DFT results

Formula, Space group, Functional, Remark, Energy of mixing from CaAg2Ge2 and CaMn2Ge2 in the I4/mmm structure [meV/atom]
Ca2MnAg3Ge4, C222, DFT (LDA), doubtful: it includes the strain energy of another functional's geometry, -11.23